crystal & system & theory & remark & maximum protrusion of film oxygen beyond the film's outermost cations [Å] \\
\hline
short-circuited Pt(111)/Hf$_{0.5}$Zr$_{0.5}$O$_{2}$(111)/Pt(111) capacitor with the film in the ferroelectric Pca2_1 phase & 6 cation planes thick, ordered alloy, fcc Pt strained to fit the film, abrupt single-domain model, polarization counted from cubic fluorite, with 1/2 H added for each outermost cation at its top interface, polarized away from the top interface, at the interface that the polarization points away from & r2SCAN+rVV10 & not checked against measurements & 1.14 \\